r2SCAN+rVV10 gives the (101) NiV surface (P4/nmm, tetragonal) (thickness t = 10.3 Å) an electron work function of 4.8 eV.
DFT (r2SCAN) gives a (010) film of SrRuSi2 (about 8 Å thick (on the ordered crystal's own axes), with Fe for the outermost Ru) (remark: doubtful) an electron work function of 3.3 eV.